Computed values

HSE gives CaY2Au2CuIn3(110) surface in Amm2 (slab thickness = 7.1 Å) an electron work function of 3.3 eV.